When LuNiSb(110) (F-43m) on CuInS2(110) (I-42d) is calculated with r²SCAN+rVV10, the work of separation is 1.48 J/m², the shortest distance across is 2.33 Å and the interface dipole is -1.10 eV. We ran r²SCAN+rVV10 on Mo(100) (Im-3m) on Pd(100) (Fm-3m), fit 2 and found that its work of separation is 4.71 J/m², its shortest distance across is 2.49 Å and its contact potential is -1.05 eV. When R-3m PdCoO2(0001) on P63/mmc Sr(0001) is calculated with r²SCAN+rVV10, the work of separation is 4.76 J/m², the shortest distance across is 2.21 Å and the contact potential is 5.06 eV. When Fm-3m LaSb(100) on P21/m Nb2Se3(10-1) is calculated with r²SCAN+rVV10, the work of separation is 0.656 J/m², the shortest distance across is 3.08 Å and the contact potential is -1.04 eV. We ran r²SCAN+rVV10 on TiAl3(001) (I4/mmm) on Pd(100) (Fm-3m) and found that its work of separation is 5.84 J/m², its shortest distance across is 2.51 Å and its contact potential is -0.897 eV. We ran r²SCAN+rVV10 on RbDyS2(10-14) (R-3m) on BaSnO3(110) (Pm-3m) and found that its work of separation is 0.833 J/m², its shortest distance across is 2.24 Å and its interface dipole is -0.122 eV. When Au(111) (Fm-3m) on MgWO4(010) (P2/c) is calculated with r²SCAN+rVV10 (remark: this method failed a lab check: work of separation), the work of separation is 0.521 J/m². We ran r²SCAN+rVV10 on CrSBr(001) (Pmmn) on LiF(100) (Fm-3m) and found that its work of separation is 0.184 J/m², its shortest distance across is 3.09 Å and its interface dipole is -0.0416 eV. When LaPd3(110) (Pm-3m) on CaMg2Sb2(0001) (P-3m1) is calculated with r²SCAN+rVV10 (remark: this method failed a lab check: work of separation), the work of separation is 2.27 J/m². When Cr(111) (Im-3m) on V2O5(001) (P21/m) is calculated with r²SCAN+rVV10 (remark: this method failed a lab check: work of separation), the work of separation is 3.86 J/m². When Fm-3m Pt(111) on I4/mcm Ta5Ge3(101) is calculated with r²SCAN+rVV10, the work of separation is 5.39 J/m², the shortest distance across is 2.48 Å and the contact potential is 1.81 eV. We ran r²SCAN+rVV10 on Ta(100) (Im-3m) on ZnSb2O6(100) (P42/mnm) (remark: this method failed a lab check: work of separation) and found that its work of separation is 4.42 J/m². When ZrPtGe(001) (Pnma) on WC(10-10) (P-6m2) is calculated with r²SCAN+rVV10, the work of separation is 3.54 J/m², the shortest distance across is 2.01 Å and the contact potential is -0.957 eV. We ran r²SCAN+rVV10 on TiW(100) (Fd-3m) [bcc (100)] on MoO2(001) (P42/mnm) and found that its work of separation is 4.07 J/m², its shortest distance across is 1.81 Å and its contact potential is -0.533 eV. When Na2O(111) (Fm-3m) on CaF2(111) (Fm-3m) is calculated with r²SCAN+rVV10, the work of separation is 0.676 J/m², the shortest distance across is 2.55 Å and the interface dipole is -1.65 eV. When Nb2O5(001) (C2/c) on Cs2P3(001) (Fmmm) is calculated with r²SCAN+rVV10, the work of separation is 0.393 J/m², the shortest distance across is 2.83 Å and the interface dipole is 3.81 eV. We ran r²SCAN+rVV10 on Mg(0001) (P63/mmc) on RuB2(110) (Pmmn), fit 3 and found that its work of separation is 2.63 J/m², its shortest distance across is 2.37 Å and its contact potential is -1.49 eV. We ran r²SCAN+rVV10 on PbS(100) (Fm-3m) on LaSF(001) (P4/nmm) and found that its work of separation is 0.961 J/m², its shortest distance across is 2.74 Å and its interface dipole is -1.08 eV. When SrS(100) (Fm-3m) on YF3(010) (Pnma) is calculated with r²SCAN+rVV10, the work of separation is 0.501 J/m², the shortest distance across is 2.49 Å and the interface dipole is -0.105 eV. When TiSe2(0001) (P-3m1) on Cu2GeS3(010) (Cc) is calculated with r²SCAN+rVV10 (remark: this method failed a lab check: work of separation), the work of separation is 0.229 J/m². We ran r²SCAN+rVV10 on Ta(100) (Im-3m) on SrO(100) (Fm-3m) (remark: this method failed a lab check: work of separation) and found that its work of separation is 1.31 J/m². When CuAl(11-2) (C2/m) on Mo(110) (Im-3m) is calculated with r²SCAN+rVV10, the work of separation is 3.97 J/m², the shortest distance across is 2.44 Å and the contact potential is -0.354 eV. We ran r²SCAN+rVV10 on Ni3S2(10-11) (R32) on NbPd3(001) (I4/mmm), fit 3 and found that its work of separation is 3.06 J/m², its shortest distance across is 2.33 Å and its contact potential is -0.0272 eV. When Ti(0001) (P63/mmc) on NbSi2(10-11) (P6222) is calculated with r²SCAN+rVV10, the work of separation is 4.34 J/m², the shortest distance across is 2.41 Å and the contact potential is -0.402 eV. When Zr2Ni(110) (I4/mcm) on HfTe2(0001) (P-3m1) is calculated with r²SCAN+rVV10, the work of separation is 1.79 J/m², the shortest distance across is 2.81 Å and the contact potential is -1.37 eV. When Bi(0001) (R-3m) on Rh2P(111) (Fm-3m) is calculated with r²SCAN+rVV10, the work of separation is 1.15 J/m², the shortest distance across is 2.66 Å and the contact potential is -0.633 eV. We ran r²SCAN+rVV10 on Cu3Ge(001) (Pmmn) on Zr(10-10) (P63/mmc) and found that its work of separation is 3.33 J/m², its shortest distance across is 2.67 Å and its contact potential is 0.858 eV. We ran r²SCAN+rVV10 on CdSiAs2(101) (I-42d) on InN(11-20) (P63mc) and found that its work of separation is 1.06 J/m², its shortest distance across is 1.94 Å and its interface dipole is 0.250 eV. When CuAlS2(110) (I-42d) on YBO3(100) (Cmcm) is calculated with r²SCAN+rVV10, the work of separation is 1.22 J/m², the shortest distance across is 1.78 Å and the interface dipole is 2.53 eV. When CoF2(100) (P42/mnm) on SnO2(100) (P42/mnm) is calculated with r²SCAN+rVV10, the work of separation is 2.51 J/m², the shortest distance across is 1.94 Å and the interface dipole is -0.157 eV. When Li(100) (Im-3m) on Hf5Te4(110) (I4/m), fit 2 is calculated with r²SCAN+rVV10, the work of separation is 0.915 J/m², the shortest distance across is 2.60 Å and the contact potential is -0.413 eV. When Ti2GaC(0001) (P63/mmc) on TiN(100) (Fm-3m) is calculated with r²SCAN+rVV10, the work of separation is 3.05 J/m², the shortest distance across is 2.12 Å and the contact potential is 1.97 eV.